- amorphous multicomponent oxide with In, Ga and Zn cations in a mole ratio of 3:1:1, O atom (bonded to 3 In and 1 Ga; 3.03 Å from the defect) at interstitial H (charge -1; as H on metal; nearest metals In at 1.8 Å, Zn at 1.9 Å, Ga at 2.7 Å, In at 2.9 Å and In at 3.3 Å): r²SCAN (remark: not checked against measurements; a learned potential made the glass; usually not the lowest form at this charge; without the cell's charged background, about 0.2 eV higher per unit of positive charge; with the core hole its sign may differ) initial-state O 1s binding-energy shift (relative to its element's mean in the defect-free film) 0.04 eV, initial-state O 1s binding-energy shift (relative to the same atom without the defect) -0.22 eV
- amorphous In2O3, In atom (bonded to 4 O and 1 H; to 4 O without the defect; 2.10 Å from the defect) at an O vacancy holding two H (charge 0; as two H on metals; the missing O was bonded to 4 In; nearest metals In at 2.0 Å, In at 2.1 Å, In at 2.9 Å, In at 3.2 Å and In at 3.6 Å): LAK on r2SCAN geometries (remark: such values missed their lab check, which had only other elements; a learned potential made the glass; the structure isn't a minimum in HSE06) quadrupole coupling C_Q of ¹¹⁵In -129 MHz